Simulation summary

With r²SCAN+rVV10, we obtain for the reaction Co(NMe3)* + NMe3(g) → Co(NMe3)2* at a top Co atom (originally bonded to 5 Cl) on CoCl2 (10-14) (A = 1.49 nm² per surface cell) (remark: not checked against measurements) a reaction energy for uptake of the ligand of -0.36 eV.

Calculations on cleavage fracture on (11-20) planes in hexagonal Si3N4 (space group P63/m, no. 176) (structure type: β-Si3N4, cut: atoms of one plane split between the two sides, termination: N on both) with DFT-r2SCAN (remark: this cut was chosen for its relaxed work, and a flat one may break fewer bonds) yield a max. atomic magnetic moment (rigid opening displacement δ = 1.9 Å) of 0.28 Bohr magnetons, a max. atomic magnetic moment (rigid opening displacement δ = 2.6 Å) of 0.32 Bohr magnetons, a max. atomic magnetic moment (rigid opening displacement δ = 3.6 Å) of 0.40 Bohr magnetons and a max. atomic magnetic moment (rigid cleavage, fully separated) of 0.42 Bohr magnetons.

Calculations on V_O in TiN(001)/m-ZrO2(010)/TiN(001) with 5.5×10¹⁴ cm⁻² extra O (2.0 Å from the terminating plane of the electrode at interface 2, local bonding 1 Ti + 2 Zr, density per area 9.2×10¹³ cm⁻²) with LAK (remark: one site in one model; the defect moves or rebonds away from this site) yield a ΔN_Bader of the electrode due to the defect (positive for electrons gained) of 1.01.

Calculations on a vanadium-for-Si substitution in zinc blende SiC with DFT-HSE06 (remark: a lower state may be missing; a further charge may be stable; this method missed its lab check) yield a most positive thermodynamically stable charge state of 1 e and a minimum stable charge q_min of -1 e.

Calculations on carbon trapped by the aluminum vacancy in cubic CoAl (space group Pm-3m, no. 221) with PBEsol on rescaled r²SCAN geometries (remark: not checked against measurements; run without spin, though r2SCAN would give the crystal moments) yield a log₁₀ cv for 50% C trapping at 100 °C (cv in vacancies per host atom) of -34.6, a log₁₀ cv for 50% C trapping at 400 °C (cv in vacancies per host atom) of -19.5 and a log₁₀ cv for 50% C trapping at 800 °C (cv in vacancies per host atom) of -12.6.

With HSE06 on r²SCAN geometries, we obtain for a Ga atom (bonded to 5 O at 1.87 to 2.14 Å) in InGaZnO4 in a low-density amorphous state at 5.53 g/cm³ (pristine structure from quench run 7) (remark: such values missed their lab check; a learned potential made the glass) a C_Q (e²qQ/h) of ⁷¹Ga of -19.5 MHz.

With HSE06-D3(BJ)//r²SCAN+rVV10, we obtain for the reaction Ga* + 3 F* + 2 Hacnac(g) → Ga vacancy + GaF(acnac)2(g) + 2 HF(g) (acnac = 4-iminopent-2-en-2-olate) at a top Ga atom (originally bonded to 3 F and 2 O) on surface-fluorinated β-Ga2O3(010), 11.6 F nm⁻² (A = 1.37 nm² per surface cell) (remark: r2SCAN+rVV10 missed its lab check on which materials etch; the surface is metastable, as it has a lower form) an overall reaction energy per atom removed of 3.17 eV.

With rev-vdW-DF2//r²SCAN+rVV10, we obtain for the reaction O-H* + HfCp2Me2 → O-Hf(C5H5)Me2* + CpH (HfCp2Me2 = bis(cyclopentadienyl)dimethylhafnium) on OH-terminated amorphous SiO2 (4.1 OH nm⁻²) (slab cell with a surface area of 1.45 nm²) (remark: r2SCAN+rVV10 missed its lab check on barriers; one patch of a glass that a learned potential made; the saddle may be that of another motion; the slab has a lower form) an activation barrier from the adsorbed state of 1.54 eV and an ETS relative to the separated reactants of 0.46 eV.

Calculations on the aqueous cleavage of the Si-N bond of Si(OH)2-NH in the ring Si(OH)2NH(SiH2NH) (a cluster model of silicon nitride) by HF with H3O⁺ (microsolvated by 3 additional H2O, c(preassociated etchant) = 1 mol/L, associative path) with r²SCAN-D4/SMD//B3LYP-D4 (remark: this method missed its lab check) yield a relative Gibbs energy of the pre-reactive complex (25 °C, separated reactants as zero) of -13.5 kJ/mol, a free energy of the adduct intermediate relative to the isolated reactants at 25 °C of -75.5 kJ/mol, a ΔG_TS2 relative to the free reactants (Si-N breaking, T = 25 °C) of -73.5 kJ/mol and a Gibbs energy ΔG of the post-reactive complex relative to the reactants at infinite separation (25 °C) of -143.2 kJ/mol.

With harmonic transition-state theory on rev-vdW-DF2, we obtain for scission of chemisorbed CH3NH2 into adsorbed CH3NH and adsorbed H on CsCl-type RuSi(110) with Ru/Si termination (remark: this method missed its lab check on barriers) a log10(k1/s⁻¹), forward step, T = 200 °C of 1.4, a log10(k1/s⁻¹), forward step, T = 300 °C of 3.4, a log10(k1/s⁻¹), forward step, T = 400 °C of 4.9, a log10 kb (s⁻¹ per site, unit coverages) at 300 °C of 6.3 and a log10 of the fraction of gas-phase collisions with the surface that lead to reaction at 300 °C of -3.8.

With optB88-vdW//rev-vdW-DF2, we obtain for the reaction Sc(CH3NC(CH3)NCH2)* → Sc* + CH3NC(CH3)NCH2* on Sc/Si-terminated ScSi(010) (axes c < a < b) (remark: this method puts whole depositions too far uphill; the program warned about an electronic state) a ΔE of reaction with adsorbates at infinite separation of 1.31 eV.

With r²SCAN with semicore states, we obtain for an O atom (bonded to 1 In, 1 Ga and 2 Zn at 1.87 to 2.47 Å) in a-In–Ga–Zn–O with cation ratio In:Ga:Zn = 1:3:6 (pristine structure from quench run 1) (remark: such values missed their lab check; a learned potential made the glass; the sign means little, as η is near 1) a ¹⁷O NMR quadrupolar coupling parameter C_Q of 2.99 MHz.

Calculations on a P-for-O substitution (P_O) in alpha-BeO (best-case growth conditions for incorporation, μ_P = -0.48 eV and μ_O = -5.72 eV with the elemental standard states as zero) with r²SCAN with HSE06 band edges (remark: an unsure finite-size correction; not checked against measurements) yield a defect formation energy at the valence band maximum (q = +5) of -7.29 eV, a defect formation energy at the valence band maximum (q = +4) of -4.10 eV and a defect formation energy at the valence band maximum (q = +3) of -2.13 eV.

Calculations on the acid ionization C6H14NO4⁺(aq) ⇌ H⁺(aq) + C6H13NO4(aq) (ligand, in any protonation state: bicinate) with PBE0-D3(BJ)/SMD//B3LYP-D4 with 12 explicit outer waters (remark: the method's mean absolute error on like measurements is 1.6 log units) yield an acidity constant pK_a at 25 °C of -1.6.

With DFT-r2SCAN, we obtain for Na diffusion via vacancies in tetragonal TiAl3 (space group I4/mmm, no. 139) (on the Al sublattice, in a pair with one Al vacancy) a local magnetic moment on Na in the transition state of 0.0 Bohr magnetons, a transition-state relaxation volume of 7.5 Å^3, a shortest Na-Al interatomic distance at the saddle point of 2.77 Å and a shortest Na-Ti interatomic distance at the saddle point of 2.86 Å.

Calculations on wurtzite GaN containing 8.33 at.% lanthanum relative to total cations (film orientation (0001), +3% biaxial strain, Ga44La4N48 simulation cell, one quasi-random structure) with DFT (LDA) (remark: not checked against measurements) yield an electromechanical coupling coefficient k_t² of 5.0 %.

With ωB97M-V//ωB97X-D3(BJ), we obtain for H-atom loss on electron ionization of gaseous LuH2 (products: LuH⁺ + H + 2 e⁻) (remark: not checked against measurements) a thermochemical threshold at 0 K of 9.01 eV.

With PBE0-D3(BJ)/SMD//B3LYP-D4 with 12 explicit outer waters, we obtain for the formation of [Cr(C3H4N2)(OH)(H2O)4]²⁺ from [Cr(H2O)6]³⁺ and C3H3N2⁻ in aqueous solution with release of H2O (ligand, in any protonation state: pyrazole) (remark: the same calculation in ωB97M-V/SMD missed its lab check; the method's mean absolute error on like measurements is 2.2 log units) a log10 K_assoc at T = 25 °C of 15.3.

With PBEsol ΔSCF on r²SCAN+rVV10 geometries, we obtain for a C atom (in C6H16NSi; bonded to H, 2 C and N; one of 2 alike) of reacted SiH3(NiPr2) (split into C6H16NSi (on Al and O) and H (on Al)) on clean α-Al2O3(0001) (coverage 0.73 × 10¹⁴ cm⁻²) (remark: not checked against measurements; other products may be lower) a core-level C 1s binding-energy shift (relative to C bonded to H, N and 2 C in gaseous SiH3(NiPr2)) of -0.11 eV.

With RPBE//rev-vdW-DF2, we obtain for CH3C(CH2)(CH3)N adsorbed on Si-terminated t-WSi2(112) (remark: the same calculation in rev-vdW-DF2 missed its lab check) a ΔEf (vs. CH4(g), NH3(g), H2(g)) of 3.66 eV.

Calculations on the Sb–N complex (Sb_Si–N_i) in diamond cubic Si (space group Fd-3m, no. 227) (N↑ − N↓ equivalent to 0 μB at q = +2 and 1 μB at q = +1) with DFT-HSE06 yield a (+2/+1) charge transition level above the VBM of 0.17 eV and a (+2/+1) charge transition level below the CBM of 0.97 eV.

Calculations on an adlayer of atomic Al on Al-terminated θ-CuAl2(001) (lateral cell area: 1.46 nm²) with rev-vdW-DF2 (remark: lies above a mixture of thinner and denser layers in rev-vdW-DF2) yield a work function Φ at 2.7 nm⁻² of 4.35 eV, a q_Bader per adsorbate (average, 2.7 nm⁻²) of 0.13 e, a work function Φ at 5.5 nm⁻² of 4.29 eV, a work function Φ at 8.2 nm⁻² of 4.28 eV and a q_Bader per adsorbate (average, 8.2 nm⁻²) of 0.08 e.

Calculations on the surface reaction CCHC(ads) → CHC(ads) + C(ads) on oxygen-covered Rh(111) (13.9 O atoms/nm²) (lateral cell area: 1.01 nm²) with RPBE//rev-vdW-DF2 (remark: the surface itself rearranges; the layer rearranges into a higher form than its reference, and a lower one may exist; an adsorbed state may be short-lived; the saddle has no imaginary mode on a rigid slab; the barrier may be too low, as DFT didn't follow the whole path) yield an energy barrier for the surface reaction from the adsorbed initial state of 1.92 eV.

Calculations on an O atom (neighbours Ga at 1.89 Å (which has 3 O), Ga at 1.91 Å (5 O), In at 2.04 Å (6 O); 3.63 Å from the defect) at an O vacancy holding one H (charge 0; as H on metal; the missing O was bonded to 3 Ga; nearest metals Ga at 1.9 Å, Ga at 1.9 Å, Ga at 2.0 Å, Ga at 3.1 Å and Ga at 3.6 Å) in amorphous indium-gallium oxide (1:5 In:Ga) with LAK on r²SCAN geometries (remark: a learned potential made the glass; this form is never the stable one in HSE06) yield a s-orbital spin population in the atom's PAW sphere of 0.007 electrons and an on-site p spin magnetisation within the PAW radius of 0.055 electrons.